Computed values

At the HISS level, a Ba–vacancy defect pair (BaHf–VO) in monoclinic hafnium dioxide in P21/c, monoclinic (O site, CN = 3 (Hf), d_avg = 2.08 Å, M = 0 μB (q = +2), 1 μB (q = +1)) (remark: one charge is never the lowest (negative U); one vibration describes it poorly; from an extrapolated curve; such values missed their lab check) shows a mean number of phonons emitted (Huang–Rhys factor) on relaxing in charge state +2 from the charge +1 geometry of 53.
At the GGA-PBEsol level, the band of the O-H stretch of weakly hydrogen-bonded OH bonded to Si (the lower in wavenumber of 2 such; one mode per cell) at the reacting site before the step O-HfI3* + NH3 → O-HfI2(NH2)* + HI (earlier: HfI4 binds at O-H and loses I as HI) on α-cristobalite SiO2(101) slab bearing 4.9 single silanols (≡Si-OH) per square nanometer of surface (1.6 nm² supercell) (remark: such values missed their lab check in r2SCAN+rVV10) shows a harmonic frequency of 3420 cm⁻¹.